DFT results

crystal	system	theory	remark	nuclear quadrupole coupling constant C_Q of ⁷¹Ga [MHz]	asymmetry parameter η of the electric field gradient tensor
non-crystalline InGaZnO4 formed by cooling at 3 kelvin per picosecond	Ga atom (bonded to 5 O; 3.78 Å from the defect) at an O vacancy holding two H (charge +2; as one H on metal and a hydroxyl; the missing O was bonded to 1 In, 1 Ga and 2 Zn; nearest metals Ga at 1.9 Å, Zn at 2.1 Å, Zn at 2.5 Å, In at 2.6 Å and Ga at 3.5 Å)	r2SCAN	such values missed their lab check; a learned potential made the glass; includes a lasting rearrangement of the glass	-17.1	0.44